1. TiSi$_{2}$ (space group Fddd), rhenium diffusing interstitially, lattice parameters a < b < c: RPBE on r2SCAN geometries (remark: not checked against measurements) activation energy for migration in the [1$\bar{1}$0] direction 0.83 eV, activation energy for migration in three dimensions 0.89 eV, formation energy of the highest transition state for Re migration, referenced to bulk Re 3.70 eV, E$_{int}$ − E$_{min}$, with E$_{int}$ for the true interstitial and E$_{min}$ for the lowest-energy form, on a host site 0.20 eV, migration barrier for purely interstitial diffusion, without occupying a host lattice site 0.63 eV